DFT results

Ba3FeO5 [Pnma, orthorhombic] | r2SCAN+U | magnetic moment 0.00 μ_B/atom
ordered AgBTe0.5Se1.5 (20-1) surface [C2, monoclinic] | r2SCAN | surface energy σ 0.26 J/m2
Ta5Mn4Ru [P4/mmm, tetragonal] | r2SCAN+DMFT at 600 K with a fixed double counting | share of the density of states projected onto magnetic ions at the poorer gap edge in dynamical mean-field theory (0 if there is no gap or a wide band sets it) 0.00 % | mean persistent Mn moment (DMFT) 0.06 μ_B
Y2Co3Al9 (010) surface [Cmcm, orthorhombic], no spin | r2SCAN | surface energy σ 1.73 J/m2
Ga2GeTe [I-42d, tetragonal] | PBEsol | cell volume per atom 26.3 Å3/atom
Cu2ZnGeTeS3 [Cm, monoclinic] | HSE06 | calculated energy band gap 1.17 eV
Fe5Ge2 [C2/m] | r2SCAN+rVV10, under hydrostatic pressure | bulk modulus K under hydrostatic loading 147 GPa
MgZn2Se3 [Cc, monoclinic] | HSE06 | calculated E_g^dir 2.84 eV
Sr4HfO6 [R-3c] | r2SCAN | cell volume per atom 15.7 Å3/atom
Zn5O2(AsO4)2 [P-1] | r2SCAN+U+rVV10 | rigidity modulus 38 GPa | modulus of elasticity in tension 105 GPa
Ge2As2Se5 [P-3m1, trigonal] | vdW-DF-cx | cell volume per atom 22.2 Å3/atom
NdRuBr [C2/m, monoclinic] | vdW-DF-cx (remark: 4f moments left out) | magnetic moment 0.00 μ_B/atom
α-LiAlO2 [R-3m] | r2SCAN, harmonic | lowest zone-center optical phonon frequency from r2SCAN (imaginary modes shown as negative) 258 cm^-1 | highest zone-centre mode frequency from r²SCAN, neglecting LO–TO splitting 733 cm^-1 | softest cell-doubling zone-boundary phonon in r2SCAN (imaginary frequencies given as negative) 110 cm^-1 | frequency of the leading phonon instability in r²SCAN (negative, 0 if no mode is unstable) 0 cm^-1 | maximum phonon energy ħω_max (r²SCAN) 856 cm^-1 | r²SCAN mean phonon frequency 459 cm^-1
LiGe3SbTe5 [R3m, rhombohedral] | r2SCAN | magnetic moment 0.00 μ_B/atom
Ti2SiC [P6_3/mmc, hexagonal] | r2SCAN | theoretical density 4.39 g/cm³ | energy above the convex hull of competing phases 34 meV atom⁻¹ | cohesive energy per atom 6.27 eV/atom | N(E_F) 0.36 per eV per atom
Cu6CdO8 [Fm-3m, cubic] | r2SCAN | bulk modulus K 146 GPa
Ba2Mn2O5 [Imma, orthorhombic] | PBEsol+DMFT at 600 K, paramagnetic | maximum instantaneous local moment along a single axis (DMFT) 3.97 μ_B | maximum single-axis long-lived local moment of the paramagnetic phase from DMFT 3.87 μ_B | DMFT bandgap E_g in the PM phase 0.0 eV
K4BaSb2 [R-3m, rhombohedral] | r2SCAN+rVV10 | magnetic moment 0.00 μ_B/atom
Ca3Co2O7 [Cmc2_1, orthorhombic] | r2SCAN+U | heat of formation -2.13 eV/atom
Mn4Co5Ga [P4/mmm, tetragonal] | r2SCAN | rigidity modulus 111 GPa | modulus of elasticity in tension 279 GPa
wurtzite AlN [P63mc] | AFQMC on cohesion (with the RPA's size correction) | atomisation energy per atom calculated with AFQMC 5.84 eV/atom | correlation share of E_coh 34 % [expt.: cohesive energy = 1113 kJ/mol (heats of formation)]
Cs2Te2 [Pbam, orthorhombic] | r2SCAN+rVV10 | theoretical density 4.94 g/cm³ | energy above the convex hull of competing phases -43 meV atom⁻¹ | cohesive energy per atom 2.74 eV/atom
galena (lead sulfide) | r2SCAN+rVV10 | heat of formation -0.67 eV/atom [expt.: formation enthalpy = -100 kJ/mol (298 K)]
BaAg2O2 [I4_1/amd, tetragonal] | HSE06 | B (HSE06) 60.9 GPa | shear modulus (HSE06) 20 GPa | Young's modulus E from the HSE06 hybrid functional 54 GPa